First-principles data

compound & symmetry & case & theory & remark & result \\
\hline
VS2N3Br2 & P-1 & neutral Br vacancy (Vac_Br) (1-fold site), 32-atom supercell, elemental reference states & HSE06+D3(BJ) & doubtful: it includes the strain energy of another functional's geometry & formation energy 1.2 eV \\
hexagonal Sb2Te & - & I dopant on a Te site (I_Te) (6-fold site), 1 of 12 replaced & HSEsol & - & density of states within about 0.4 eV of the Fermi level 0.285 states/eV per atom \\
Pd2CdIn5 & Amm2 & - & N12 & doubtful: it relaxed to a cell whose proportions differ from the given one's by over 8% & formation energy -0.3 eV/atom \\
Ti4Ga5Sn & P4/m & - & PBEsol & - & computed band gap 0.0 eV \\
CaLaCo4As4 & P4/mmm & (1 0 1) surface plane, 14.8 Å thick layer & r2SCAN & doubtful: the cells may be in different spin or electronic states, so their differences needn't come from the stated change & largest spin moment on one atom 1.274 μB \\
ScZr4N5 & I4/m & (1 1 0) surface plane, 15.2 Å thick layer & HSE06 & - & density of states within about 0.2 eV of the Fermi level 0.249 states/eV per atom \\
LaRh2SbAs & P4/nmm & - & HSE06 & doubtful: it includes the strain energy of another functional's geometry & formation energy -1.2 eV/atom \\
Sc7AlN8 & P2/m & As dopant on a N site (As_N) (site 3 of 4), 1 of 16 replaced & MACE-MPA-0 (machine-learned potential) & - & substitution energy 4.4 eV \\
bromine(I) chloride (BrCl) & Cmcm & neutral Br vacancy (V_Br), periodic cell with 32 atoms & HSE06+D3(BJ) & - & computed widest gap near the Fermi level 2.606 eV; net spin moment of the cell 1 μB; largest spin moment on one atom 0.114 μB \\
Zr2S3 & R-3 & - & LDA & - & density of states within about 0.2 eV of the Fermi level 0.452 states/eV per atom \\
IrCo2Pt & P4/nmm & Ga dopant on a Pt site (Ga_Pt), 1 of 8 replaced & PET-OMat-S (machine-learned potential) & - & substitution energy -0.8 eV \\
Zr3NO & R-3 & (0001) surface, 15.6 Å film & HISS & - & work function 4.2 eV \\
Rh3Cu7 & C2/m & (1 1 0) surface plane, 14.1 Å thick layer & HSE06 & doubtful: it includes the strain energy of another functional's geometry & surface energy 1.8 J/m2 \\
TaRh2Ni & I4/mmm & - & SCAN+rVV10 & - & density of states within about 0.4 eV of the Fermi level 0.993 states/eV per atom \\
NiCu2AgAl & Pm & - & r2SCAN & - & computed band gap 0.0 eV \\
LaHg2Tl & Fm-3m & neutral Tl vacancy (V_Tl), periodic cell with 32 atoms & r2SCAN & - & mean outward shift of the defect site's first shell of neighbours -0.298 Å; largest shift of a host atom 0.298 Å \\
Mn2Ge & P-62m & (10-10) surface plane, 5.6 Å thick layer & PBEsol & - & density of states within about 0.2 eV of the Fermi level 0.837 states/eV per atom; spin polarisation near the Fermi level -13.69 %; largest spin moment on one atom 3.198 μB \\
Rh2Ni3 & R-3m & - & r2SCAN & - & lattice constant a 2.603 Å; lattice constant c 31.05 Å; density 10.44 g/cm³; mean distance to the nearest neighbour 2.533 Å; shortest distance between two atoms 2.461 Å \\
Hf4NiGe & I422 & (1 0 0) surface plane, 9.7 Å thick layer & HSE06 & - & computed band gap 0.0 eV \\
Hf2TiGe2 & P4/mbm & - & PBEsol & - & density of states within about 0.2 eV of the Fermi level 0.835 states/eV per atom; shear modulus (Hill average) 94.96 GPa; Young's modulus (Hill average) 233.9 GPa; elastic constant C11 267.9 GPa; elastic constant C12 78.85 GPa; elastic constant C13 97.80 GPa \\
SmSeO3Cl & Pnma & - & HSE06 & doubtful & computed widest gap near the Fermi level 3.852 eV \\
distrontium stannate (Sr2SnO4) & Cmce & Pb dopant on a Sr site (Pb_Sr), 1 of 8 replaced & r2SCAN & - & substitution energy 4.2 eV \\
Hf2Zr3Sb3 & P63/mcm & - & optB88-vdW & - & density of states within about 0.4 eV of the Fermi level 0.847 states/eV per atom \\
Sr2Pd2Ga & Immm & - & MACE-MPA-0 (machine-learned potential) & without LO-TO splitting & highest zone-center phonon frequency 165 cm-1 \\